Simulation summary

formula; case; functional; remark; isotropic ¹¹⁵In hyperfine coupling [MHz]; principal ¹¹⁵In hyperfine value (smallest in size) [MHz]; principal ¹¹⁵In hyperfine value (middle in size) [MHz]; principal ¹¹⁵In hyperfine value (largest in size) [MHz]
amorphous InGaZnO4; "In atom (neighbours O at 2.15, 2.18, 2.19, 2.28, 2.29 and 2.34 Å; nearest metal Ga at 3.28 Å; 4.48 Å from the defect) at an O vacancy holding two H (charge +1; as one H on metal and a hydroxyl; the missing O was bonded to 1 In and 2 Ga; nearest metals Ga at 2.0 Å, Ga at 2.2 Å, In at 2.3 Å, Zn at 2.9 Å and Zn at 3.0 Å)"; HSE06 on r²SCAN geometries; "not checked against measurements; a learned potential made the glass; it may ionize in a larger cell; this method's Ga and In couplings were 30 to 70% too small in two measured radicals; the isotropic part lacks core polarization; this form is never the stable one in HSE06"; 143; 143; 143; 145
indium zinc oxide (amorphous, 1 In per 5 Zn); "In atom (neighbours O at 2.11, 2.16, 2.17, 2.34, 2.35 and 2.43 Å; nearest metal Zn at 2.99 Å; 4.33 Å from the defect) at an O vacancy (charge +1; the missing O was bonded to 3 In; nearest metals In at 1.9 Å, In at 2.2 Å, In at 2.9 Å, Zn at 3.1 Å and Zn at 3.2 Å)"; LAK on r²SCAN geometries; "not checked against measurements; a learned potential made the glass; it may ionize in a larger cell; the isotropic part lacks core polarization; this form is never the stable one in HSE06"; 78.0; 76.0; 76.0; 81.0
indium zinc oxide (amorphous, 1 In per 3 Zn); "In atom (neighbours O at 2.10, 2.16, 2.20, 2.21, 2.35 and 2.52 Å; nearest metal Zn at 3.12 Å; 4.36 Å from the defect) at an O vacancy (charge +1; the missing O was bonded to 1 In and 3 Zn; nearest metals Zn at 1.9 Å, Zn at 2.0 Å, Zn at 2.4 Å, In at 2.6 Å and Zn at 3.1 Å)"; r²SCAN; "not checked against measurements; a learned potential made the glass; it may ionize in a larger cell; this method's Ga and In couplings were 30 to 70% too small in two measured radicals; the isotropic part lacks core polarization; this form is never the stable one in HSE06"; 103; 102; 102; 104
amorphous In-Ga-Zn-O (In:Ga:Zn = 2:3:1); "In atom (neighbours O at 2.09, 2.11, 2.12, 2.22 and 2.29 Å; nearest metal Ga at 3.13 Å; 5.04 Å from the defect) at an O vacancy holding one H (charge 0; as H on metal; the missing O was bonded to 1 In and 2 Ga; nearest metals Ga at 1.9 Å, In at 1.9 Å, Ga at 2.1 Å, Ga at 3.1 Å and Ga at 3.6 Å)"; r²SCAN; "not checked against measurements; a learned potential made the glass; this method's Ga and In couplings were 30 to 70% too small in two measured radicals; the isotropic part lacks core polarization; this form is never the stable one in HSE06"; 57.4; 55.9; 56.4; 60.0
amorphous In-Ga oxide (In:Ga = 1:2); "In atom (neighbours O at 2.08, 2.10, 2.13 and 2.20 Å; nearest metal Ga at 3.16 Å; 2.15 Å from the defect) at an O vacancy (charge +1; the missing O was bonded to 1 In and 2 Ga; nearest metals Ga at 1.7 Å, In at 2.1 Å, Ga at 2.5 Å, In at 3.1 Å and Ga at 3.6 Å)"; LAK on r²SCAN geometries; "not checked against measurements; a learned potential made the glass; the isotropic part lacks core polarization; this form is never the stable one in HSE06"; 1285; 1230; 1231; 1394
amorphous In-Ga-Zn-O (In:Ga:Zn = 1:4:1); "In atom (neighbours O at 2.09, 2.12, 2.19, 2.21 and 2.21 Å; nearest metal Ga at 3.03 Å; 4.35 Å from the defect) at an O vacancy (charge +1; the missing O was bonded to 2 Ga and 1 Zn; nearest metals Ga at 1.8 Å, Ga at 1.9 Å, Zn at 2.2 Å, Zn at 3.6 Å and Zn at 3.7 Å)"; LAK on r²SCAN geometries; "not checked against measurements; a learned potential made the glass; the isotropic part lacks core polarization; this form is never the stable one in HSE06"; 83.0; 81.0; 82.0; 85.0
amorphous In-Ga-Zn-O (In:Ga:Zn = 1:1:2); "In atom (neighbours O at 2.03, 2.09, 2.13 and 2.19 Å; nearest metal In at 3.05 Å; 2.3 Å from the defect) at an O vacancy (charge +1; the missing O was bonded to 2 In and 2 Zn; nearest metals Zn at 2.0 Å, In at 2.1 Å, In at 2.3 Å, Zn at 2.4 Å and In at 3.2 Å)"; HSE06 on r²SCAN geometries; "not checked against measurements; a learned potential made the glass; this method's Ga and In couplings were 30 to 70% too small in two measured radicals; the isotropic part lacks core polarization; this form is never the stable one in HSE06"; 493; 477; 482; 520
amorphous In-Ga-Zn oxide (In:Ga:Zn = 2:1:3); "In atom (neighbours O at 2.11, 2.12, 2.15, 2.21, 2.25 and 2.39 Å; nearest metal Zn at 2.93 Å; 5.15 Å from the defect) at an O vacancy (charge +1; the missing O was bonded to 1 In, 1 Ga and 2 Zn; nearest metals Ga at 1.8 Å, Zn at 2.2 Å, Zn at 2.3 Å, In at 2.5 Å and Zn at 3.5 Å)"; LAK on r²SCAN geometries; "not checked against measurements; a learned potential made the glass; the isotropic part lacks core polarization; this form is never the stable one in HSE06"; 37.7; 35.2; 35.8; 42.0
amorphous In-Ga-Zn-O (In:Ga:Zn = 1:2:1); "In atom (neighbours O at 2.09, 2.14, 2.20, 2.24, 2.24 and 2.34 Å; nearest metal Ga at 2.95 Å; 4.74 Å from the defect) at an O vacancy (charge +1; the missing O was bonded to 1 In, 1 Ga and 1 Zn; nearest metals Ga at 1.9 Å, Zn at 2.0 Å, In at 2.6 Å, In at 3.1 Å and Ga at 3.4 Å)"; LAK on r²SCAN geometries; "not checked against measurements; a learned potential made the glass; the isotropic part lacks core polarization; this form is never the stable one in HSE06"; 126; 123; 123; 131
amorphous In2O3; "In atom (neighbours O at 2.08, 2.09, 2.12, 2.28 and 2.38 Å; nearest metal In at 3.29 Å; 4.12 Å from the defect) at an O vacancy (charge +1; the missing O was bonded to 4 In; nearest metals In at 1.9 Å, In at 2.2 Å, In at 2.3 Å, In at 2.6 Å and In at 3.6 Å)"; r²SCAN; "not checked against measurements; a learned potential made the glass; it may ionize in a larger cell; this method's Ga and In couplings were 30 to 70% too small in two measured radicals; the isotropic part lacks core polarization; this form is never the stable one in HSE06"; 206; 205; 205; 207
amorphous In-Ga-Zn-O (In:Ga:Zn = 2:1:1); "In atom (neighbours O at 2.06, 2.13, 2.19, 2.26 and 2.34 Å; nearest metal In at 3.04 Å; 2.49 Å from the defect) at an O vacancy (charge +1; the missing O was bonded to 4 In; nearest metals In at 1.9 Å, In at 2.3 Å, In at 2.5 Å, In at 2.7 Å and In at 3.6 Å)"; LAK on r²SCAN geometries; "not checked against measurements; a learned potential made the glass; the isotropic part lacks core polarization; this form is never the stable one in HSE06"; 111; 102; 103; 127
indium gallium oxide (amorphous, 1 In per 1 Ga); "In atom (neighbours O at 2.15, 2.15, 2.16, 2.19, 2.25 and 2.27 Å; nearest metal Ga at 3.24 Å; 3.62 Å from the defect) at an O vacancy holding one H (charge 0; as H on metal; the missing O was bonded to 3 In and 1 Ga; nearest metals In at 1.6 Å, Ga at 2.2 Å, In at 2.3 Å, In at 3.3 Å and Ga at 3.6 Å)"; LAK on r²SCAN geometries; "not checked against measurements; a learned potential made the glass; the isotropic part lacks core polarization; this form is never the stable one in HSE06"; 31.5; 29.3; 29.4; 35.8
indium zinc oxide (amorphous, 2 In per 1 Zn); "In atom (neighbours O at 2.08, 2.08, 2.09 and 2.16 Å; nearest metal In at 3.17 Å; 2.12 Å from the defect) at an O vacancy (charge +1; the missing O was bonded to 3 In; nearest metals In at 1.9 Å, In at 2.1 Å, In at 2.2 Å, Zn at 3.5 Å and Zn at 3.6 Å)"; LAK on r²SCAN geometries; "not checked against measurements; a learned potential made the glass; the structure isn't a minimum in HSE06; it may ionize in a larger cell; the isotropic part lacks core polarization; this form is never the stable one in HSE06"; 441; 422; 423; 479
amorphous In-Ga-Zn-O (In:Ga:Zn = 2:2:1); "In atom (neighbours O at 2.07, 2.10, 2.13 and 2.13 Å; H at 2.27 Å; nearest metal In at 3.22 Å; 2.27 Å from the defect) at interstitial H (charge 0; as H on metal; nearest metals In at 2.3 Å, Ga at 2.3 Å, In at 2.4 Å, Ga at 2.4 Å and Ga at 2.9 Å)"; LAK on r²SCAN geometries; "a learned potential made the glass; the isotropic part lacks core polarization; this form is never the stable one in HSE06"; -165; -153; -169; -173
amorphous In-Ga-Zn-O (In:Ga:Zn = 1:3:2); "In atom (neighbours O at 2.05, 2.06, 2.15, 2.20 and 2.33 Å; nearest metal Ga at 3.17 Å; 5.07 Å from the defect) at an O vacancy (charge +1; the missing O was bonded to 2 Ga and 1 Zn; nearest metals Ga at 1.8 Å, Ga at 1.9 Å, Zn at 2.7 Å, Ga at 3.5 Å and Zn at 3.6 Å)"; r²SCAN; "not checked against measurements; a learned potential made the glass; this method's Ga and In couplings were 30 to 70% too small in two measured radicals; the isotropic part lacks core polarization; this form is never the stable one in HSE06"; 72.8; 68.4; 68.9; 81.1
amorphous In-Ga-Zn oxide (In:Ga:Zn = 3:1:2); "In atom (neighbours O at 2.04, 2.09, 2.11, 2.15 and 2.32 Å; nearest metal Zn at 3.16 Å; 5.11 Å from the defect) at an O vacancy (charge +1; the missing O was bonded to 3 In and 1 Zn; nearest metals Zn at 1.7 Å, In at 2.1 Å, In at 2.4 Å, In at 2.7 Å and In at 3.4 Å)"; r²SCAN; "not checked against measurements; a learned potential made the glass; it may ionize in a larger cell; this method's Ga and In couplings were 30 to 70% too small in two measured radicals; the isotropic part lacks core polarization; this form is never the stable one in HSE06"; 109; 108; 108; 111